Computed values

[GGA-PBEsol] ordered Mg0.375Cd0.625Se (space group Pm, #6), neutral vacant Se site (VSe) (site 4 of 6), 32-atom supercell: theoretical largest gap near E_F = 1.651 eV, theoretical occupied-unoccupied gap = 1.651 eV
[HSEsol] Na2InGaSe4 (space group I-4), (100) surface, 6.7 Å film: theoretical E_g = 2.1 eV
[rVV10] Zr2WMoS8 (space group Pm), Nb substituting for Zr (site 2 of 2), 1 in 8: energy of substitution = 0.5 eV
[SCAN] Cu2BaGeSe4 (space group P3121, #152) (remark: doubtful: it includes the strain energy of another functional's geometry): enthalpy of formation = -0.8 eV per atom
[GGA-PBEsol] Al8Ni4Ca (space group C2/m, #12): near-Fermi-level density of states (DOS, window half-width ≈ 0.4 eV) = 0.347 states/eV per atom
[PET-MAD-S 1.6 (machine-learned potential)] AlTa6Ti8 (space group R-3, #148) (remark: without LO-TO splitting): maximum zone-center phonon frequency (no LO-TO splitting) = 307 cm^-1
[GGA-PBEsol] PuBr3 (space group P63/m, #176): volume per atom = 28 Å^3/atom
[HSE] AlTa3B8 (space group P6/mmm, #191), substitutional Ti impurity at the Ta site (TiTa) (site 1 of 2), 1 of 12 replaced: near-Fermi-level density of states (DOS, window half-width ≈ 0.4 eV) = 0.214 states/eV per atom
[GGA-PBEsol] MoFePtNi (space group I-4m2), (100) surface, 5.4 Å film (remark: doubtful): vacuum work function = 4.8 eV
[MGGAC] YSc2Ir3 (space group P4/mmm), (110) surface, 9.1 Å film: vacuum work function = 4.0 eV
[SOGGA] Zr3Mg (space group P4/mmm, #123), substitutional Nb impurity at the Zr site (NbZr) (next to 12 Zr), 1 of 27 replaced: energy of substitution = 0.5 eV
[optB88-vdW] PtBaS6 (space group P-1, #2), neutral vacant S site (VS) (next to 1 Pt and 1 S), 24-atom supercell: theoretical largest gap near E_F = 0.905 eV, theoretical occupied-unoccupied gap = 0.905 eV
[r2SCAN+D3(BJ)] TaSnSSe3 (space group Pm), sheet, 2 layers: near-Fermi-level density of states (DOS, window half-width ≈ 0.2 eV) = 0.390 states/eV per atom
[PET-MAD-S 1.6+D3(BJ) (machine-learned potential)] Mg5STe4 (space group I-4m2): volume per atom = 31 Å^3/atom
[HSE] GaNiZr4 (space group I422, #97), neutral antisite Ni on the Zr sublattice (NiZr), 24-atom supercell: near-Fermi-level density of states (DOS, window half-width ≈ 0.4 eV) = 0.795 states/eV per atom
[r²SCAN] RhCa2F8 (space group C2/m, #12), (001) slab, film thickness 12.7 Å: maximum atom-resolved spin moment = 0.639 μ_B
[GGA-PBEsol] Zr3Ni8Al (space group Cm), neutral Ni vacancy (site 1 of 4), 36-atom cell: near-Fermi-level density of states (DOS, window half-width ≈ 0.4 eV) = 0.797 states/eV per atom
[SevenNet-l3i5 (machine-learned potential)] NiSr2Si3 (space group P-62m, #189): enthalpy of formation = -0.5 eV per atom
[HSE] Ni2PtCo2, thin film exposing the (001) face, ~8 Å thick ({110} of the parent tetragonal lattice), outermost Co replaced by Fe: vacuum work function = 3.4 eV
[DFT-LDA] BeRbCl3 (space group Cmc21, #36), (010) slab, film thickness 6.9 Å: E_vac − E_CBM = 1.9 eV
[GGA-PBEsol] Ni5Ba6O15 (space group R32, #155), neutral vacant Ni site (VNi) (site 2 of 3), 26-atom supercell: total spin magnetic moment of the cell = 2 μ_B, maximum atom-resolved spin moment = 0.249 μ_B
[DFT-LDA] YNaSSe (space group R3m, #160), (11-20) slab, film thickness 8.0 Å: E_vac − E_CBM = 2.9 eV
[rev-vdW-DF2] Ba6RhSb2 (space group P31m): near-Fermi-level density of states (DOS, window half-width ≈ 0.4 eV) = 0.835 states/eV per atom
[r²SCAN] La6Sn2NO (space group Fm-3m), P substituting for N, 1 in 4 (remark: doubtful): energy of substitution = 1.5 eV